First-principles data

| crystal | system | method | remark | result |
|---|---|---|---|---|
| diffusion of the N self-interstitial along the (10-11) twin boundary in WC-type TaN | - | RPBE | not checked against measurements | [1-210] migration barrier 2.24 eV; [10-1-2] migration barrier 2.65 eV; lowest-direction migration energy relative to bulk -0.18 eV; migration barrier in the easiest direction minus the bulk's, plus the segregation energy -3.75 eV |
| reaction Ir(C2H4)2(Cp)* → Ir(C2H4)(Cp)* + C2H4* on Ir(111) precovered with 5.0 O per nm² | 1.61 nm² cell | RPBE//rev-vdW-DF2 | any barrier to entering the layer is left out | transition-state level on the energy profile, with the gas-phase reactant as zero 1.84 eV |
| low quartz (silicon dioxide) | tin substitutional on silicon paired with a magnesium substitutional on silicon, charge -1, spin 1/2, about C1 symmetry, nucleus: Sn with 4 O at 1.90 to 1.93 Å, part of the defect, 1.93 Å from the atom with the most spin | HSE06 hybrid DFT | HSE06, which gave the structure, may spread the hole too far | Voronoi spin population of the atom -0.007 electrons; integrated s spin density inside the atomic PAW sphere -0.010 electrons; site-projected net spin of p character (PAW sphere) -0.009 electrons; d-orbital spin population in the atom's PAW sphere 0.010 electrons; f-projected spin magnetization within the atom's PAW sphere 0.004 electrons |
| first intermediate in the aqueous cleavage of the Si-O bond of Si-OH at a bridgehead of the cage Si(OSiH2O)3SiH (a cluster model of SiO2) by water | 3 further explicit waters, in pure water, associative path; at this point: adduct | ωB97M-V/SMD//B3LYP-D4 | - | Wiberg bond order (WBO) of the silicon–oxygen bond to the leaving group 0.71; intrinsic atomic orbital partial charge on the central silicon atom 1.87 e; intrinsic atomic orbital (IAO) charge of the departing oxygen -0.87 e |